Calculated properties

Crystal, Case, Functional, Remark, Energy barrier to migrate 10 Å from the most stable site [eV]
Rh_i in amorphous Ta2O5, "q = 0 e, averaged over the simulation cells", r²SCAN, not checked against measurements; a learned potential made the glass, 1.25
extra Rh atom in densified amorphous SiO2, "q = 0 e, averaged over the simulation cells", r2SCAN+rVV10 on r2SCAN geometries, not checked against measurements; the glass is a bond-switching model, 1.10
Rh_i in amorphous ZrSiO4, "q = 0 e, averaged over the simulation cells", DD-PBE0 on r2SCAN geometries, not checked against measurements; a learned potential made the glass, 1.40
low-density amorphous SiO2 with a single Al interstitial, "q = 0 e, averaged over the simulation cells", DD-PBE0 on r2SCAN geometries, not checked against measurements; the glass is a bond-switching model; a saddle is unconfirmed, 2.28
interstitial Ag atom in Si-rich hydrogenated amorphous silicon nitride (a-SiN:H) containing 13 at.% H, "q = 0 e, averaged over the simulation cells", r2SCAN+rVV10 on r2SCAN geometries, not checked against measurements; the glass is a bond-switching model; the guest binds to a flaw of the glass in some cells; a lower path may be missing, 1.80
one excess Be atom in hydrogenated a-SiN at 20 at.% H, "q = 0 e, averaged over the simulation cells", r²SCAN, "not checked against measurements; the glass is a bond-switching model; a lower path may be missing; may be too low, as a lower state was found; the guest binds to a flaw of the glass in some cells", 2.98
an extra Sn atom in hydrogenated amorphous carbon (a-C:H) with 36% H, "charge 0, mean over cells", HSE06 on r2SCAN geometries, not checked against measurements; the glass is a bond-switching model; a lower path may be missing, 3.02
Mo_i in amorphous GeS2, "q = +1 e, averaged over the simulation cells", DD-PBE0 on r2SCAN geometries, not checked against measurements; a learned potential made the glass; the guest binds to a flaw of the glass in some cells; a lower path may be missing, 2.72
an extra Mo atom in amorphous ZrSiO4, "charge 0, mean over cells", PBEsol on r2SCAN geometries, not checked against measurements; a learned potential made the glass, 2.59
an extra Ta atom in amorphous SiO2, "charge 0, mean over cells", HSE06 on r2SCAN geometries, not checked against measurements; a learned potential made the glass; a lower path may be missing, 3.79
Ti_i in amorphous Ga2O3, "q = +4 e, averaged over the simulation cells", DD-PBE0 on r2SCAN geometries, not checked against measurements; a learned potential made the glass; a lower path may be missing, 5.25
Ru_i in amorphous Nb2O5, "q = +3 e, averaged over the simulation cells", PBEsol on r2SCAN geometries, not checked against measurements; a learned potential made the glass; a lower path may be missing, 2.10
an extra Ca atom in phosphosilicate glass with one P to eight Si, "charge 0, mean over cells", DD-PBE0 on r2SCAN geometries, not checked against measurements; the glass is a bond-switching model; a saddle is unconfirmed; a lower path may be missing, 2.84
Ru_i in amorphous Sc2O3, "q = +2 e, averaged over the simulation cells", r2SCAN+rVV10 on r2SCAN geometries, "not checked against measurements; a learned potential made the glass; an electronic state is unsure; a lower path may be missing; the glass settles at the lowest site, which raises the barrier", 3.01
Mn_i in amorphous Si2N2O, "q = +1 e, averaged over the simulation cells", r2SCAN+rVV10 on r2SCAN geometries, "not checked against measurements; a learned potential made the glass; the guest binds to a flaw of the glass in some cells; may be too low, as a lower state was found; a lower path may be missing", 2.06
Al_i in amorphous Si4O5N2, "q = 0 e, averaged over the simulation cells", r2SCAN+rVV10 on r2SCAN geometries, not checked against measurements; a learned potential made the glass; charge or spin leaves the guest in some cells; a lower path may be missing, 3.16
extra Rh atom in OSG (SiCOH) with a CH3:Si ratio of 1:3, "q = +1 e, averaged over the simulation cells", DD-PBE0 on r2SCAN geometries, not checked against measurements; the glass is a bond-switching model, 0.67
La_i in amorphous La2Si2O7, "q = +3 e, averaged over the simulation cells", r2SCAN+rVV10 on r2SCAN geometries, not checked against measurements; a learned potential made the glass, 4.31
La_i in amorphous HfSiO4, "q = +3 e, averaged over the simulation cells", HSE06 on r2SCAN geometries, "not checked against measurements; a learned potential made the glass; a lower path may be missing; the glass settles at the lowest site, which raises the barrier", 3.29
an extra Ni atom in amorphous Nb2O5, "charge 0, mean over cells", HSE06 on r2SCAN geometries, not checked against measurements; a learned potential made the glass; charge or spin leaves the guest in some cells; an electronic state is unsure, 1.14
Mo_i in amorphous TeO2, "q = 0 e, averaged over the simulation cells", PBEsol on r2SCAN geometries, not checked against measurements; a learned potential made the glass; a saddle is unconfirmed; a lower path may be missing, 4.43
Sn-atom interstitial in amorphous SiCN:H film material with hydrogen concentration of 21 at.%, "q = 0 e, averaged over the simulation cells", r²SCAN, "not checked against measurements; the glass is a bond-switching model; the guest binds to a flaw of the glass in some cells; a lower path may be missing; the glass settles at the lowest site, which raises the barrier", 3.38
an extra Ge atom in amorphous SiBCN with 8% H, "charge 0, mean over cells", DD-PBE0 on r2SCAN geometries, not checked against measurements; the glass is a bond-switching model; the guest binds to a flaw of the glass in some cells; a lower path may be missing, 2.74
Ru-atom interstitial in amorphous SiCN:H film material with hydrogen concentration of 39 at.%, "q = 0 e, averaged over the simulation cells", r2SCAN+rVV10 on r2SCAN geometries, not checked against measurements; the glass is a bond-switching model; a lower path may be missing, 2.78
Ru_i in amorphous MgAl2O4, "q = +1 e, averaged over the simulation cells", r2SCAN+rVV10 on r2SCAN geometries, not checked against measurements; a learned potential made the glass; a lower path may be missing, 2.21
W_i in amorphous Si2N2O, "q = 0 e, averaged over the simulation cells", PBEsol on r2SCAN geometries, not checked against measurements; a learned potential made the glass; a lower path may be missing; charge or spin leaves the guest in some cells; the guest binds to a flaw of the glass in some cells, 4.07
one excess Pb atom in organosilicate low-k dielectric (SiCOH) with 1/4 of bridges as CH2, "q = 0 e, averaged over the simulation cells", DD-PBE0 on r2SCAN geometries, not checked against measurements; the glass is a bond-switching model; a lower path may be missing, 2.09
Ru_i in amorphous ZrSiO4, "q = 0 e, averaged over the simulation cells", r²SCAN, not checked against measurements; a learned potential made the glass; an electronic state is unsure, 1.98
K_i in amorphous HfO2, "q = +1 e, averaged over the simulation cells", PBEsol on r2SCAN geometries, "not checked against measurements; a learned potential made the glass; a lower path may be missing; may be too low, as a lower state was found", 4.12
single extra Rh atom in B- and P-containing silicate glass (BPSG) with 3 B and 2 P per 14 Si, "q = 0 e, averaged over the simulation cells", PBEsol on r2SCAN geometries, not checked against measurements; the glass is a bond-switching model, 1.48
extra Ag atom in H-free amorphous silicon oxycarbide with 9% C, "q = 0 e, averaged over the simulation cells", HSE06 on r2SCAN geometries, not checked against measurements; the glass is a bond-switching model; a lower path may be missing, 1.00
an extra La atom in amorphous ZrSiO4, "charge +3, mean over cells", HSE06 on r2SCAN geometries, not checked against measurements; a learned potential made the glass, 3.19